Within r2SCAN with HSE06 band edges, a vacancy on the Se sublattice in AlCuSSe (#24) is found to have a ZPL (h⁺ capture at q = -1) of 1.86 eV, a Franck–Condon shift for hole capture at charge -1 of 0.29 eV, a mean phonon energy ħω for hole capture at q = -1 of 28 meV, a lower bound to the Huang-Rhys S factor for hole capture at a centre in charge state -1 of 10.5, a ΔE<sub>b</sub> (classical, nonradiative hole capture, q = -1) of 2.10 eV and an emission peak energy for radiative hole capture in charge state -1 of 1.57 eV.
Substitutional Al on the Si site in orthorhombic S<sub>2</sub>Si was studied in HSE06, where its acceptor ionization energy (0/1-) equals 0.74 eV and its (0/1-) charge transition level below the CBM equals 3.10 eV.